Simulation summary

Within r2SCAN, Ba7ScBi2O2 (space group I4/mmm) is found to have a mean density of states in a window of roughly ±0.4 eV centred on EF of 0.764 states/eV per atom.

MnPtCu2 (space group I4/mmm) (spins parallel) was studied in PBEsol, where its mean density of states in a window of roughly ±0.4 eV centred on EF equals 0.425 states/eV per atom, its spin polarisation in the vicinity of the Fermi level equals -9.31 % and its largest local spin magnetic moment μ_spin equals 3.613 μ_B.

V3Mo4 (space group R-3) was studied in OFR2, where its mean density of states in a window of roughly ±0.4 eV centred on EF equals 0.749 states/eV per atom.

MnAg2Ga (space group P4/mmm) was studied in LDA, where its mean density of states in a window of roughly ±0.4 eV centred on EF equals 0.478 states/eV per atom and its largest local spin magnetic moment μ_spin equals 3.204 μ_B.